Fe2OCl2 (space group Fddd, orthorhombic) was studied in r2SCAN+U, where its average electron effective mass equals 1.90 mₑ.
Within r²SCAN, Au5Ag4Mg (space group P4/mmm, tetragonal) is found to have an interband ε2 at 0.5 eV of 72, an interband ε2 at 0.75 eV of 30, an interband ε2 at 1 eV of 20, an interband ε2 at 1.25 eV of 15, an interband ε2 at 1.5 eV of 9.2 and an interband ε2 at 2 eV of 5.2.
Within r²SCAN, Sn2In4Ba (space group Cmmm, orthorhombic) is found to have a per-atom electron population of the occupied Sn(5s) states of 1.5, a tin 5s band centre (filled states only, Fermi level at zero) of -7.20 eV, a per-atom electron population of the occupied Sn(5p) states of 2.9 and a tin 5p band centre (filled states only, Fermi level at zero) of -2.72 eV.
Within r2SCAN shifted to the HSE06 gap, VCu2BiO6 (space group P-1, triclinic) is found to have a 589 nm refractive index along an indicatrix axis inclined at 39° to b of 2.17, a principal refractive index at 589 nm (axis inclined 29° to c) of 2.32 and a refractive index along the a axis at 589 nm of 2.36.
SrRu2Al10 (space group Cmcm) was studied in r²SCAN, where its per-atom electron population of the occupied Ru(4d) states equals 7.7, its ruthenium 4d band centre (filled states only, Fermi level at zero) equals -2.52 eV, its per-atom electron population of the occupied Al(3p) states equals 2.2 and its aluminum 3p band centre (filled states only, Fermi level at zero) equals -3.71 eV.
Within r²SCAN, Cd2OS (space group P3m1, trigonal) is found to have an avg. Bader vol. (Cd) of 19.2 Å^3, an avg. Bader vol. (O) of 16.6 Å^3 and an avg. Bader vol. (S) of 26.9 Å^3.
C24H24N10O2Pd (space group P-1, triclinic) was studied in r2SCAN+rVV10, where its mean atomic volume equals 9 Å3/atom.
Within r²SCAN, AlGaIrRh (space group P4mm, tetragonal) is found to have a density of states at the Fermi energy including spin-orbit interaction of 0.31 per eV per atom.